Simulation summary

r2SCAN predicts that an O atom (bonded to 4 In; 2.40 Å from the defect) at interstitial H (charge -1; as H on metal; nearest metals In at 1.9 Å, In at 1.9 Å, In at 2.7 Å, In at 2.7 Å and In at 3.4 Å) in amorphous In2O3 (remark: such values missed their lab check; a learned potential made the glass; usually not the lowest form at this charge; includes a lasting rearrangement of the glass) has a ¹⁷O quadrupole coupling C_Q (eQV_zz/h) of -1.46 MHz and an EFG tensor asymmetry of 0.75. LAK on r2SCAN geometries gives an O atom (bonded to 2 In, 1 Ga and 1 Zn; 3.22 Å from the defect) at interstitial H (charge -1; as H on metal; nearest metals Zn at 1.7 Å, In at 2.1 Å, Zn at 2.9 Å, Ga at 3.0 Å and In at 3.2 Å) in glassy InGaZnO4 (remark: such values missed their lab check; a learned potential made the glass; usually not the lowest form at this charge; includes a lasting rearrangement of the glass) a ¹⁷O quadrupole coupling C_Q (eQV_zz/h) of -2.08 MHz. HSE06 on r2SCAN geometries gives an O atom (bonded to 3 In and 1 Zn; 2.77 Å from the defect) at interstitial H (charge -1; as H on metal; nearest metals In at 1.8 Å, Zn at 2.3 Å, Zn at 2.7 Å, Zn at 2.9 Å and Zn at 3.0 Å) in amorphous In-Zn-O with In:Zn = 1:1 (remark: such values missed their lab check; a learned potential made the glass; usually not the lowest form at this charge; includes a lasting rearrangement of the glass) a ¹⁷O quadrupole coupling C_Q (eQV_zz/h) of 2.07 MHz. r2SCAN predicts that an O atom (bonded to 3 In; to 3 In and 1 Ga without the defect; 2.59 Å from the defect) at interstitial H (charge -1; as a hydroxyl; nearest metals Ga at 2.4 Å, Ga at 2.5 Å, In at 2.7 Å, In at 2.7 Å and Ga at 2.7 Å) in amorphous In-Ga-O with In:Ga = 1:1 (remark: such values missed their lab check; a learned potential made the glass; metals trap two of the electrons, and in HSE06 such forms are almost never as stable as charge +1; includes a lasting rearrangement of the glass) has a ¹⁷O quadrupole coupling C_Q (eQV_zz/h) of 3.74 MHz and an EFG tensor asymmetry of 0.38. r2SCAN gives an O atom (bonded to 2 In and 1 Ga; 3.47 Å from the defect) at an O vacancy (charge 0; the missing O was bonded to 2 In, 1 Ga and 1 Zn; nearest metals In at 1.6 Å, In at 2.0 Å, Zn at 2.5 Å, Ga at 2.8 Å and Zn at 3.6 Å) in amorphous 5:1:3 indium-gallium-zinc oxide (remark: such values missed their lab check; a learned potential made the glass) a ¹⁷O quadrupole coupling C_Q (eQV_zz/h) of 5.19 MHz and an EFG tensor asymmetry of 0.54. r2SCAN predicts that an O atom (bonded to 1 In, 1 Ga and 1 Zn; to 1 In, 1 Ga and 2 Zn without the defect; 2.54 Å from the defect) at an O vacancy (charge 0; the missing O was bonded to 1 In, 1 Ga and 2 Zn; nearest metals Ga at 1.4 Å, Zn at 1.4 Å, In at 2.5 Å, Zn at 2.7 Å and Zn at 3.4 Å) in amorphous 1:3:2 indium-gallium-zinc oxide (remark: such values missed their lab check; a learned potential made the glass) has a ¹⁷O quadrupole coupling C_Q (eQV_zz/h) of 3.65 MHz and an EFG tensor asymmetry of 0.33. HSE06 on r2SCAN geometries predicts that an O atom (bonded to 1 In and 2 Ga; 3.09 Å from the defect) at interstitial H (charge -1; as H on metal; nearest metals In at 1.7 Å, In at 3.1 Å, In at 3.3 Å, Ga at 3.6 Å and Zn at 3.7 Å) in amorphous 3:1:2 indium-gallium-zinc oxide (remark: such values missed their lab check; a learned potential made the glass; usually not the lowest form at this charge) has a ¹⁷O quadrupole coupling C_Q (eQV_zz/h) of 5.35 MHz. HSE06 on r2SCAN geometries gives an O atom (bonded to 1 Ga and 3 Zn; 2.85 Å from the defect) at an O vacancy (charge 0; the missing O was bonded to 2 Ga and 2 Zn; nearest metals Ga at 1.4 Å, Ga at 1.6 Å, Zn at 2.1 Å, Zn at 2.5 Å and Zn at 3.3 Å) in amorphous 1:3:6 indium-gallium-zinc oxide (remark: such values missed their lab check; a learned potential made the glass) a ¹⁷O quadrupole coupling C_Q (eQV_zz/h) of -1.70 MHz.